At the r2SCAN+rVV10 level, zirconium-doped, cation-deficient AlN, hexagonal BN-like polymorph with planarity enforced, 6.25% dopant and 2.08% compensating vacancies on cation sites (pinned to the wurtzite polymorph's (0001) surface mesh, biaxial in-plane strain of +2%, cation disorder from a single Al44Zr3N48 SQS) shows a volume per cation site of 19.36 Å³, a c/a ratio of 1.349 and a mean in-plane stress (positive if tensile) of -16.5 GPa. According to r2SCAN+rVV10, polar orthorhombic (Pca21) Hf0.5Zr0.5O2 with Sc on 12.5% of the cation sites and compensating vacancies on 3.12% of the O sites ((111) film at +2% biaxial strain, one quasi-random Hf14Zr14Sc4O62 cell, uniform polarization reversal with oxygen crossing the cation planes, through Pbcm) (remark: the polar phase is strongly distorted) has a volume per cation site (at the transition state) of 33.79 Å³ and a calculated band gap (at the transition state) of 4.0 eV. According to r2SCAN+rVV10, polar orthorhombic (Pca21) Hf0.5Zr0.5O2 with Y on 12.5% of the cation sites and compensating vacancies on 3.12% of the O sites ((111)-oriented film at 0% epitaxial strain, biaxial, one Hf14Zr14Y4O62 special quasirandom structure, uniform switching through the Pbcm phase, oxygen ions passing through the cation planes) has a volume per cation site (at the transition state) of 33.85 Å³ and a calculated band gap (at the transition state) of 3.8 eV. At the r2SCAN+rVV10 level, Pca2₁ ZrO2 with Y on 12.5% and W on 6.25% of the cation sites (0 GPa, one Zr26Y4W2O64 quasirandom supercell, spatially uniform +P to −P switching, cross-plane oxygen motion through Pbcm) shows a volume per cation site (at the transition state) of 33.54 Å³ and a calculated band gap (at the transition state) of 2.4 eV. According to r2SCAN+rVV10, wurtzite AlN with Y on 33.3% of the cation sites ((0001) film at -2% biaxial strain, one quasi-random Al32Y16N48 cell, lowest unconstrained path found for polarization reversal in 48 formula units) has a volume per cation site (at the transition state) of 25.10 Å³, a c/a ratio (at the transition state) of 1.645 and a calculated band gap (at the transition state) of 3.2 eV. According to r2SCAN+rVV10, strontium- and zirconium-codoped wurtzite GaN, with 12.5% and 12.5% of cation sites occupied, respectively (unstressed, one Ga36Sr6Zr6N48 SQS, +P to −P along the lowest unconstrained path located, 48 f.u. switched) has a volume per cation site (at the transition state) of 25.93 Å³, a c/a ratio (at the transition state) of 1.593 and a calculated band gap (at the transition state) of 1.3 eV. At the r2SCAN+rVV10 level, t-phase ZrO2 (space group P42/nmc) with 12.5 cation% Sc and 6.25 cation% W (relaxed lattice parameters and positions (zero stress), one Zr26Sc4W2O64 SQS, no configurational averaging) shows a volume per cation site of 33.52 Å³. At the r2SCAN+rVV10 level, Ho-doped tetragonal (P42/nmc) HfO2 with Ho on 6.25% of cation sites and compensating vacancies on 1.56% of O sites (relaxed lattice parameters and positions (zero stress), one Hf30Ho2O63 SQS, no configurational averaging) shows a volume per cation site of 33.09 Å³. At the r2SCAN+rVV10 level, polar orthorhombic (Pca21) Hf0.5Zr0.5O2 with N on 3.12% of the anion sites and compensating vacancies on 1.56% of the O sites ((001) film at 0% biaxial strain, one quasi-random Hf16Zr16O61N2 cell, lowest unconstrained path found for polarization reversal in 32 formula units) shows a volume per cation site (at the transition state) of 33.63 Å³ and a calculated band gap (at the transition state) of 3.5 eV. According to r2SCAN+rVV10, antipolar orthorhombic (Pbca) ZrO2 with Sc on 3.12% of the cation sites and H on 1.56% of the anion sites (stress-free, one quasi-random Zr31ScO63H cell) has a volume per cation site of 33.60 Å³. According to r2SCAN+rVV10, antipolar orthorhombic (Pbca) ZrO2 with Sc on 6.25% of the cation sites and Cl on 3.12% of the anion sites (stress-free, one quasi-random Zr30Sc2O62Cl2 cell) has a volume per cation site of 34.14 Å³. At the r2SCAN+rVV10 level, polar orthorhombic (Pca21) HfO2 with Sc on 6.25% of the cation sites and compensating vacancies on 1.56% of the O sites ((001)-oriented film at +3% epitaxial strain, biaxial, one Hf30Sc2O63 special quasirandom structure, uniform switching through the Pbcm phase, oxygen ions passing through the cation planes) shows a volume per cation site (at the transition state) of 33.38 Å³ and a calculated band gap (at the transition state) of 3.4 eV.